Computed values

When the (1 0 0) NbV7F16 surface (Immm, orthorhombic) is calculated with r2SCAN+U, the ionization potential is 3.71 eV.

When Ca2WTeO8 (Pnc2, orthorhombic) is calculated with DFT-r2SCAN, the electronic permittivity by r2SCAN is 3.47.